[transition-state theory on optB88-vdW//r²SCAN+rVV10 (no better than guessing on published processes)] disordered RuO2 layer on Ru(0001), with 3.8 OH per nm² (a model of ruthenium's native oxide) versus amorphous SiO2 with 4.1 OH per nm², initial uptake of HfCl4 after the inhibitor acetylacetone (enol) (100 Pa; a layer with a one-molecule gap in each cell wherever it stays), precursor at 10 Pa (remark: r2SCAN+rVV10 missed its lab check on sticking probabilities; first steps on ideal surfaces, not a film's selectivity; one patch of a glass that a learned potential made; the slab has a lower form; this approach missed its lab check on selectivity; uptake on oxidised Ru is rough): log10 of the uptake rate on oxidised Ru over that on SiO2 (150 °C) = 0.0, log10 of the uptake rate on oxidised Ru over that on SiO2 (250 °C) = 0.0, log10 of the uptake rate on oxidised Ru over that on SiO2 (350 °C) = 0.1